[HSE06-D3(BJ)//r²SCAN+rVV10] (0001) surface of α-Al2O3, hydroxylated with 15.3 bridging OH per nm², reaction O-H* + TiF4 → O-TiF3* + HF (first ligand exchange), slab area 1.37 nm² per cell: slab ε_LUMO referenced to the vacuum level (after the step, any evolved gas removed) = -2.23 eV
[r²SCAN+rVV10] bare GaAs(110), etch step *Ga + *AsH2 + HCl(g) → *Ga-Cl + AsH3(g) (HCl turning AsH2 into AsH3; once the site has reacted with 2 HCl), 1.35 nm² cell (remark: its k-points omit Γ, so the gap may be too wide): position of the slab's lowest empty electronic level after the step and loss of any gaseous product (vacuum level set to zero) = -4.72 eV
[HSE06-D3(BJ)//r²SCAN+rVV10] α-cristobalite SiO2(101) slab with 4.9 single Si–OH groups per square nanometer of surface, reaction O-SiH2(NHtBu)* + N2O → O-SiH(NHtBu)(OH)* + N2 (oxidant's insertion; following O-H* + SiH2(NHtBu)2 → O-SiH2(NHtBu)* + tBuNH2; the grafted Si is bonded to one O of the surface), slab area 1.63 nm² per cell: slab ε_LUMO referenced to the vacuum level (after the step, any evolved gas removed) = -1.06 eV
[r²SCAN+rVV10] Ge(110), with one H on each top Ge atom, etch step (*Ge)(*GeH)2Ge• + CCl4(g) → (*Ge)(*GeH)2GeCl + CCl3(g) (the dangling bond taking Cl from CCl4), 1.36 nm² cell (remark: its k-points omit Γ, so the gap may be too wide): position of the slab's lowest empty electronic level after the step and loss of any gaseous product (vacuum level set to zero) = -3.07 eV
[HSE06-D3(BJ)//r²SCAN+rVV10] GaN(10-10) surface with one NH2 bonded to each topmost Ga atom and one H to each topmost N atom, reaction NH2* + MeOH → OMe* + NH3 (surface group's replacement), slab area 0.99 nm² per cell: slab ε_LUMO referenced to the vacuum level (after the step, any evolved gas removed) = -2.19 eV
[HSE06-D3(BJ)//r²SCAN+rVV10] hydroxylated monoclinic HfO2(001) surface bearing 7.6 bridging OH per nm², reaction O-H* + O-AlMe(OiPr)* → (O)2Al(OiPr)* + CH4 (later ligand exchange; following O-H* + AlMe2(OiPr) → O-AlMe(OiPr)* + CH4; the grafted Al is bonded to two O and one OH of the surface), slab area 1.06 nm² per cell: slab ε_LUMO referenced to the vacuum level (after the step, any evolved gas removed) = -1.44 eV